- β-Si$_{3}$N$_{4}$, -2% [1$\bar{1}$00] uniaxial strain: DFT (r2SCAN) lowest optical phonon at the zone centre (negative if imaginary) 177.7 cm⁻¹
- BaZrS$_{3}$ (P3m1): optB88-vdW lowest optical phonon at the zone centre (negative if imaginary) 83.03 cm⁻¹
- InGaPSb (R3m), on the lattice of InGaAsSb: DFT-PBE lowest optical phonon at the zone centre (negative if imaginary) 50.33 cm⁻¹
- HfTe2 (P-3m1), +2% biaxial strain in the (0001) plane: PBE+D3(BJ) lowest optical phonon at the zone centre (negative if imaginary) 97.15 cm⁻¹
- KIn2CSb (P4mm): PET-OMat-S (machine-learned potential) lowest optical phonon at the zone centre (negative if imaginary) 48.11 cm⁻¹
- MgCdSeTe (Pmm2): DFT (LDA) lowest optical phonon at the zone centre (negative if imaginary) 43.24 cm⁻¹
- CuNiAuZn (F$\bar{4}$3m): PET-OMat-S (machine-learned potential) lowest optical phonon at the zone centre (negative if imaginary) 122.5 cm⁻¹
- sinoite (Si$_{2}$N$_{2}$O), (010) biaxial strain, ε = -1%: DFT-PBEsol lowest optical phonon at the zone centre (negative if imaginary) 184.1 cm⁻¹
- 1T-HfSe$_{2}$ (P$\bar{3}$m1), (0001) biaxial strain, ε = -0.75%: DFT (LDA) lowest optical phonon at the zone centre (negative if imaginary) 96.72 cm⁻¹
- LaSc2N3 (P-3m1): MACE-MPA-0 (machine-learned potential) lowest optical phonon at the zone centre (negative if imaginary) 95.28 cm⁻¹
- YLu$_{3}$Ni$_{4}$Sb$_{4}$ (P$\bar{4}$3m), external pressure of 12 GPa: DFT (r2SCAN) (remark: doubtful) lowest optical phonon at the zone centre (negative if imaginary) 95.62 cm⁻¹
- ScInSi$_{2}$O$_{7}$ (C2): SevenNet-l3i5 (machine-learned potential) lowest optical phonon at the zone centre (negative if imaginary) 120.7 cm⁻¹
- dhcp Al: DFT-PBEsol lowest optical phonon at the zone centre (negative if imaginary) 82.38 cm⁻¹
- Li2PdPbO4 (I-4m2): SevenNet-0 (machine-learned potential) lowest optical phonon at the zone centre (negative if imaginary) -46.91 cm⁻¹
- HfSiO$_{4}$ (F$\bar{4}$3m): DFT-PBE lowest optical phonon at the zone centre (negative if imaginary) 51.91 cm⁻¹, mean electronic relative permittivity 2.233; vs experiment: HfSiO4 (phase not stated): electronic permittivity 3.8
- L12 Cu$_{3}$Ag: DFT-PBEsol lowest optical phonon at the zone centre (negative if imaginary) 134.4 cm⁻¹
- In4PAs3 (Pmm2), +2.4% biaxial strain in the (001) plane: PET-OMat-S (machine-learned potential) lowest optical phonon at the zone centre (negative if imaginary) 52.20 cm⁻¹
- InGa2Al3P6 (Cm): GFN1-xTB (tight binding) lowest optical phonon at the zone centre (negative if imaginary) 66.85 cm⁻¹
- SnSiC2 (R3m): PET-MAD-S 1.6+D3(BJ) (machine-learned potential) lowest optical phonon at the zone centre (negative if imaginary) 174.9 cm⁻¹
- hexagonal LaBr3 (P63/m): DFT-PBE lowest optical phonon at the zone centre (negative if imaginary) 66.31 cm⁻¹
- LiTaO$_{3}$ (R$\bar{3}$c), -0.75% [1$\bar{1}$00] uniaxial strain: SevenNet-l3i5 (machine-learned potential) lowest optical phonon at the zone centre (negative if imaginary) -152.0 cm⁻¹
- TiPBr (P-6m2): rVV10 lowest optical phonon at the zone centre (negative if imaginary) 11.80 cm⁻¹
- LiCd (Fd-3m), on the lattice of LiAl: DFT (r2SCAN) lowest optical phonon at the zone centre (negative if imaginary) 151.6 cm⁻¹
- Na$_{3}$AgS$_{2}$ (Ibam): DFT-PBEsol lowest optical phonon at the zone centre (negative if imaginary) 21.50 cm⁻¹, mean electronic relative permittivity 4.179, long-wavelength refractive index (mean over directions) 2.044